DFT results

HSE06 run on hexagonal BN, C substituting for B adjacent to C substituting for B (C_B–C_B), at the measured lattice, charge +1, spin 1/2, about C2v symmetry, nucleus: B with 3 N at 1.43 to 1.47 Å, 2.51 Å from the atom with the most spin, mean of 2 alike finished: nuclear quadrupole coupling constant of ¹¹B = 3.50 MHz, quadrupolar asymmetry parameter ηQ = 0.28, spin-up minus spin-down electron count in the atom's Voronoi cell = 0.019 electrons, p-projected spin magnetization within the atom's PAW sphere = 0.009 electrons